DFT results

Compound  Symmetry  System  Method  Remark  Result
ZrN  Fm-3m  (111) surface, 15.9 Å slab, with a stepped cut in a cell of 6.49 × 6.49 Å at 60°, on one of the slab's two faces, for the N atom 2.31 Å below the outermost atom  DFT-r2SCAN  r2SCAN probably overstates the clean faces' magnetism  Bader effective charge Q -1.81 e; minimum N-Zr distance 2.165 Å; local magnetic moment 0.00 Bohr magnetons
SiO$_{2}$(0 0 1)  P4$_{1}$2$_{1}$2  α-cristobalite structure, 20.7 Å slab, cut between atomic planes 0.79 Å apart, with O outermost on both sides, reconstructed in a cell of 4.97 × 9.94 Å, for the Si atom 1.13 Å below the outermost atom  DFT-r2SCAN  may depend on the slab's thickness; the slab may have begun to change phase, so it may depend on the thickness  Bader effective charge Q 3.23 e; minimum Si-O distance 1.601 Å
InAs  F-43m  (111) surface, 21.2 Å slab, with a stepped cut in a cell of 8.64 × 8.64 Å at 60°, on one of the slab's two faces, for the As atom 1.06 Å below the outermost atom  DFT-r2SCAN  may depend on the slab's thickness  Bader effective charge Q -0.67 e; minimum As-In distance 2.625 Å